First-principles data

When Pd5Ga3 (Pbam) is calculated with r²SCAN, the phonon-limited resistivity at 300 K along the most conductive direction (r2SCAN, with any spin-orbit correction) is 29.65 micro-ohm cm. We ran r2SCAN, of the electrons alone, at long wavelengths on Ga5GeLa3O14 (P3) and found that its Δn is 0.005 and its optical refractive index is 1.951. When CdCu2O4 (I4_1/a) is calculated with strained cells' levels (r2SCAN, without spin-orbit coupling), the deformation potential constant for holes is 0.8 eV. We ran r2SCAN+rVV10 on the Ta5W4(310) surface (I4/mmm) and found that its surface formation energy is 3.75 J/m². We ran r²SCAN on AlCuSeTe (Cc) and found that its highest principal lattice thermal conductivity (LTC) at 300 K from an r2SCAN phonon BTE calculation is 7.44 W/m-K. We ran r²SCAN on AgAl3As2Te2 (P-4m2) and found that its high-frequency dielectric constant ε∞ (r2SCAN) is 8.01. We ran PBEsol on Sc3HfN4 (Cmmm) and found that its ρph(300 K) along the most conductive axis is 9.58 micro-ohm cm, its maximum-to-minimum directional resistivity ratio is 1.03, its phonon contribution to the electrical resistivity at 77 K (Ziman formula) is 0.39 micro-ohm cm, its temperature coefficient of resistivity (TCR) due to electron-phonon scattering at 300 K is 0.528 % per K, its Drude relaxation time at 300 K is 18.6 fs and its unscreened plasma energy ħω_p calculated with the PBEsol functional is 5.21 eV. When La3N2Sb (P2_1/m) (temperature: 600, bands: hse06, carriers: electrons, doping: 19) is calculated with AMSET without the carriers' screening of phonons (r2SCAN's bands fitted to HSE06's, with spin-orbit coupling), the Seebeck coefficient calculated with AMSET at 600 K and an electron concentration of 10¹⁹ cm⁻³ is -410 uV/K, the maximum n-type power factor at 600 K (AMSET) is 9.4 μW/(cm K²), the maximum n-type power factor along the best axis at 600 K (AMSET) is 21.6 μW/(cm K²), the AMSET n-type PF_best/PF_worst at 600 K and the optimal doping for the best axis is 6.5 and the maximum figure of merit zT under electron doping at 600 K using an assumed lattice thermal conductivity is 0.38. We ran DD-RSH-CAM with spin-orbit coupling on HfS2 (P-3m1) and found that its offset of the lowest direct gap above the band gap calculated with DD-RSH-CAM is 0.87 eV. When MnMoO4 (α, C2/m) is measured, the density is 4.05 g/cm³ (297 K, pycnometry). We ran r2SCAN+U on wolframite-type MnMoO4 and found that its density ρ is 5.20 g/cm^3 and its energy above the convex hull of competing phases is -78 meV atom⁻¹. When O4SiTi (Cmmm) is calculated with HSE06, the calculated Eg (direct) is 2.67 eV. We ran Boltzmann equation in r2SCAN on defect chalcopyrite CdGa2Te4 (I-4) and found that its off-diagonal share of the lattice thermal conductivity at 300 K from r2SCAN Boltzmann transport is 1.11 %, its ratio of maximum to minimum directional lattice thermal conductivity at 300 K from the Boltzmann transport equation with the r2SCAN functional is 1.19, its r2SCAN BTE phonon thermal conductivity κph in the direction of poorest heat conduction at 300 K is 3.38 W/m-K, its ⟨Γ/ω⟩ (phonon BTE, r2SCAN, 300 K) is 1.00 %, its orientation-averaged phonon thermal conductivity at 300 K from r²SCAN Boltzmann transport calculations is 3.60 W/m-K and its average lattice thermal conductivity at 300 K for a grain size of 20 nm (r2SCAN) is 0.983 W/m-K.